DFT results

| Formula | Space group | System | Theory | Result | experimental value |
|---|---|---|---|---|---|
| Y<sub>2</sub>Al<sub>25</sub>N<sub>27</sub> | F222 | - | r2SCAN meta-GGA | mean atomic volume 10.9 Å³ per atom | - |
| baria | Cmcm | - | r2SCAN meta-GGA | ρ<sub>calc</sub> 5.75 g/cm³; energy relative to competing phases 113 meV atom⁻¹; cohesive energy E<sub>c</sub> 5.09 eV atom⁻¹ | BaO (Fm-3m): cohesive energy = 5.15 eV per atom (from formation heats); BaO (rock salt, Fm-3m): density = 6.001 g/cm³ (296 K, X-ray density) |
| B20 ruthenium monosilicide(210) surface | - | - | r2SCAN meta-GGA | E<sub>surf</sub> 2.33 J/m2 | - |
| potassium zinc trifluoride | P6<sub>3</sub>/mmc | - | r2SCAN meta-GGA | ΔH<sub>f</sub> -2.81 eV atom⁻¹ | - |
| Cu2HgSnTeSe3 | Cm | interstitial H | the study of a defect (r2SCAN+rVV10, against HSE06's band edges) | formation energy of the defect with the Fermi level at mid-gap, under growth conditions that favour it 1.35 eV | - |
| Pd<sub>2</sub>Cu(01-11) surface | P-3m1 | - | r2SCAN meta-GGA | E<sub>surf</sub> 1.53 J/m2 | - |
| Ba6V12O35(O2) | P1 | - | r2SCAN meta-GGA | bulk modulus 55 GPa | - |
| Na<sub>2</sub>Si<sub>7</sub>As<sub>6</sub> | P2<sub>1</sub>/m | - | r2SCAN+rVV10 | total magnetic moment per atom 0.00 μ_B/atom | - |